DFT results

The reaction AlEt3 → AlEt2* + Et* (AlEt3 = triethylaluminium) on bare Mo(110) (1.12 nm² cell) was studied in r2SCAN+rVV10 (remark: not checked against measurements), where its reaction energy (from the separated reactants to the adsorbed products) equals -3.09 eV.
Within RPBE//r2SCAN+rVV10, the reaction C4H7O2* → C4H7O* + O* at a full inhibitor layer of butanoic acid (bound by nPrCOOH → C4H7O2* + ½ H2; 6.3 per nm²) on bare (0001) face of ruthenium (1.57 nm² cell) (remark: r2SCAN+rVV10 missed its lab check on layers' densities and losses; the products may lie far above their lowest places) is found to have a reaction energy (to the adsorbed products) of 0.79 eV.